{"formula": "cubic Li₂AgSb", "sg": "F4̄3m, #216", "xc": "r²SCAN", "largest longitudinal component of the piezoelectric stress tensor in any direction [C m⁻²]": 0.05, "piezoelectric coefficient d_33 maximized over crystal orientation [pC/N]": 0.5, "largest shear component of the piezoelectric strain tensor [pC/N]": 0.8, "hydrostatic piezoelectric strain coefficient (magnitude) [pC/N]": 0.0, "maximum longitudinal g coefficient [mV m/N]": 1.9, "largest squared thickness coupling factor [%]": 0.0}
{"formula": "orthorhombic SrGaAs", "sg": "Pnma, #62", "case": "holes", "xc": "HSE06 + spin-orbit coupling", "thermoelectric power (TEP) at 300 K with doping of 1e+18 per cubic centimetre [μV K⁻¹]": 37, "thermoelectric power (TEP) at 300 K with doping of 1e+19 per cubic centimetre [μV K⁻¹]": 45, "thermoelectric power (TEP) at 300 K with doping of 1e+20 per cubic centimetre [μV K⁻¹]": 49, "thermoelectric power (TEP) at 300 K with doping of 1e+21 per cubic centimetre [μV K⁻¹]": 11}
{"formula": "ilmenite CdSnO3", "sg": "R-3", "xc": "r²SCAN", "average frequency weighted by the Cd partial VDOS [cm-1]": 128, "average frequency weighted by the Sn partial VDOS [cm-1]": 208, "average frequency weighted by the O partial VDOS [cm-1]": 434}
{"formula": "monoclinic Tl₄O₃", "sg": "P2₁/m, #11", "case": "holes", "xc": "HSE06 + spin-orbit coupling", "largest ratio of power factor to scattering time at 300 K [×10¹⁰ W/(m K² s)]": 12, "largest ratio of power factor to scattering time at 600 K [×10¹⁰ W/(m K² s)]": 30, "largest ratio of power factor to scattering time at 900 K [×10¹⁰ W/(m K² s)]": 41}
{"formula": "cubic Cd₃BeSe₄", "sg": "P4̄3m, #215", "xc": "r2SCAN + spin-orbit coupling", "undoped thermopower S at 900 K with relaxation time inversely proportional to the DOS [μV K⁻¹]": -837}
{"formula": "monoclinic Au₂AsP₂", "sg": "C2/m, #12", "xc": "r2SCAN + spin-orbit coupling", "remark": "The undoped crystal's own electrons and holes change the coefficient by 10 μV/K or more up to 10²⁰ per cm³ at 300 K, up to 10²⁰ at 600 K and up to 10²⁰ at 900 K, and the second set's often at heavier doping and lower temperature too. Those values, of which some even have their sign reversed, hang on the overlap, and on giving electrons and holes the same relaxation time. r2SCAN can close a real gap. HSE06 gives these bands no gap", "lowest principal conductivity over scattering time at 300 K without doping [×10¹⁸ per Ω m s]": 2.4, "lowest principal conductivity over scattering time at 600 K without doping [×10¹⁸ per Ω m s]": 3.3, "lowest principal conductivity over scattering time at 900 K without doping [×10¹⁸ per Ω m s]": 4.8}
{"formula": "orthorhombic YCuHfS₄", "sg": "Imma, #74", "xc": "r2SCAN + spin-orbit coupling", "remark": "The undoped crystal's own electrons and holes change the coefficient by 10 μV/K or more up to 10¹⁹ per cm³ at 600 K and up to 10²⁰ at 900 K, and the second set's often at heavier doping and lower temperature too. Those values, of which some even have their sign reversed, hang on the gap, and on giving electrons and holes the same relaxation time. r2SCAN usually makes a gap too narrow. HSE06 gives these bands a gap of 0.99 eV", "undoped c-axis Seebeck coefficient at 300 K [μV K⁻¹]": -242, "undoped c-axis Seebeck coefficient at 600 K [μV K⁻¹]": -109, "undoped c-axis Seebeck coefficient at 900 K [μV K⁻¹]": -61}
{"formula": "tetragonal Al₂BiSb", "sg": "I4̄2d, #122", "xc": "r2SCAN and r2SCAN+rVV10", "remark": "signs depend on the cell's orientation", "Pockels coefficient r41 [pm/V]": 2.06, "Pockels coefficient r63 [pm/V]": 2.00}